Computed values

r²SCAN ΔSCF predicts that N substituting for O adjacent to Ti substituting for In in bixbyite diindium trioxide (charge 0, on the In site with 6 O at 2.13 to 2.23 Å, atom: Ti with 1 N at 1.86 Å and 5 O at 2.00 to 2.32 Å, part of the defect) (remark: such values missed their lab check, which had only other elements) has a core-level Ti 2p binding-energy shift (relative to Ti on In's site at charge +1) of -1.16 eV, an initial-state part of the Ti 2p shift (relative to Ti on In's site at charge +1) of -1.10 eV and a final-state (screening) part of the Ti 2p shift (relative to Ti on In's site at charge +1) of -0.06 eV.